| crystal | space group | system | theory | total spin moment per cell [μ_B] | largest local magnetic moment (spin contribution) [μ_B] |
|---|---|---|---|---|---|
| wurtzite-stannite copper zinc germanium sulfide | Pmn21, No. 31 | bromine incorporated on the sulfur sublattice (site 2 of 3), 1-in-16 replacement | r2SCAN | 1 | 0.204 |
| ScBiSe3 | R3m, No. 160 | titanium incorporated on the scandium sublattice, 25% Ti-doped | rVV10 | 1 | 0.769 |
| AgCuCdSiTe4 | I-4, No. 82 | vanadium incorporated on the silicon sublattice, 1-in-5 replacement | PBEsol | 1 | 1.249 |
| Ba2BiTaO6 | R-3, No. 148 | ruthenium incorporated on the tantalum sublattice, 1-in-4 replacement | LDA | 3 | 1.859 |